DFT results

Crystal, Symmetry, Case, lab value, Method, Computed band gap [eV]
cinnabar (HgS), P3221, +1.6% biaxial strain in the (11-20) plane, "unstrained HgS (red HgS, P3121): band gap = 2.1 eV", SCAN0, 3.21
Rn, #194, at p = 3 GPa, -, HSE12s, 5.80
rutile-type zirconium(IV) oxide, #136, +2% (001) biaxial strain, unstrained ZrO2 (phase not stated): band gap = 5.8 eV (indirect), HSE12s, 5.39
wurtzite ZnSe, P63mc, -, band gap = 2.8 eV (wurtzite), HSE06 hybrid DFT, 2.46
germanium(IV) oxide, #62, -, "GeO2 (amorphous): optical gap = 5.6 eV (absorption edge, fused glass)", r2SCAN0, 6.07
As₂GeTe₄, #166, under uniaxial strain of -3.6% in the [11̄00] direction, -, HLE17, 0.41
AuCuLiPSe₄, #82, under uniaxial strain of +1.5% in the [001] direction, -, r2SCAN+SOC, 0.70
AcInSe₂, #166, -, -, PBE0-1/3, 2.92
Sr3Ti2ZrO9, P-3m1, "+2.4% biaxial strain in the (0001) plane, other dimensions held", -, evGW@r2SCAN, 4.54
Ba4Zn2Sb3P, Cm, -, -, HSE06 hybrid DFT, 0.95
AlSbO4, Cmmm, -, -, HSE12, 4.63
SbAsP6, R3, -, -, HSEsol, 1.27